formula & system & functional & remark & standard deviation over atoms of the initial-state B 1s shift [eV] \\
\hline
h-BN on monolayer WSe2 & mean line of the regular B atoms inside the h-BN in a stack & PBEsol on HSE06+D3(BJ) geometries & one small model of the interface & 0.00 \\